Bi₂Rh₃Se₂ (space group C2/m) by r2SCAN => cell volume per atom 21 Å³/atom
chalcopyrite MgSiN2 (space group I-42d) by r2SCAN => cell volume per atom 11 Å³/atom